Computed values

In experiments on GeO4Zn2 (R-3), the band gap is 4.68 eV. When GeO$_4$Zn$_2$ in I-42d, tetragonal is calculated with HSE, the theoretical E$_g$ is 3.85 eV. We ran r²SCAN on Fr3RbNa2BiAs in P3m1 (on the lattice of Cs3RbNa2BiAs) and found that its theoretical E$_g$ is 0.21 eV. We ran LDA+SOC on PdPtSi in Amm2, orthorhombic and found that its theoretical E$_g$ is 0.00 eV. When Al$_5$N$_3$PSb in R3m, rhombohedral (constrained to the Al$_5$N$_3$PAs lattice) is calculated with HSE, the theoretical E$_g$ is 0.00 eV. When Ga$_2$HgSe$_2$Te$_2$ in P1, triclinic is calculated with GGA-PBEsol, the theoretical E$_g$ is 0.73 eV. We ran revPBE0 on As$_4$S$_3$Se$_2$ in C2/c, monoclinic (uniaxial ε_[100] = -3.6%, ε$_⊥$ = 0) and found that its theoretical E$_g$ is 1.91 eV. Experimentally, GaTe (layered, C2/m) at ambient pressure has a band gap of 1.8 eV (0 K). When rock-salt GaTe in Fm-3m (at 2 GPa) is calculated with SCAN, the theoretical E$_g$ is 0.00 eV. When Mn$_5$Pd in P-62m, hexagonal is calculated with vdW-DF-cx, the theoretical E$_g$ is 0.00 eV. When Al$_5$Sr$_2$Zn$_3$ in P-4m2, tetragonal (-3% isotropic strain within the (110) plane) is calculated with PBEsol+D3(BJ), the theoretical E$_g$ is 0.00 eV. We ran GGA-PBEsol on CoTi$_8$ in I4/mmm, tetragonal (12 GPa) and found that its theoretical E$_g$ is 0.00 eV. Measurements on unstrained MnB2 (P6/mmm) find a band gap of 0 eV (a metal, no gap). We ran LDA on MnB2 in P6/mmm (-1.2% uniaxial strain along [0001]) and found that its theoretical E$_g$ is 0.00 eV. We ran MGGAC on BiBrClO$_4$SbSr$_2$ in Pm, monoclinic (4 GPa) and found that its theoretical E$_g$ is 4.11 eV. We ran r²SCAN on Mg$_5$PbSe$_4$Te$_2$ in P3m1, trigonal and found that its theoretical E$_g$ is 1.60 eV. When Be$_3$Cd$_2$Te$_5$ in I-4m2, tetragonal is calculated with HSE12s, the theoretical E$_g$ is 2.52 eV. When AgCuIn$_2$Te$_4$ in I-42m, tetragonal is calculated with M06-HF, the theoretical E$_g$ is 5.56 eV. We ran HSE06+D3(BJ) on CaSn2Zn3O6 in P4mm (remark: doubtful) and found that its theoretical E$_g$ is 0.71 eV.